tin disulfide (SnS2) (space group R-3m, rhombohedral)
functional: rVV10
lowest zone-center optical phonon frequency (negative if imaginary): 179.9 cm-1

Ga3AlP3Sb (space group R3m)
functional: r2SCAN
ΔH_f: -0.43 eV atom⁻¹